DFT results

Task: estimate the RPBE result for the (2-1-14) surface plane of Ba21F12OS8Se6 in P-31m, trigonal.
Answer: adsorption energy of H2O by RPBE -0.50 eV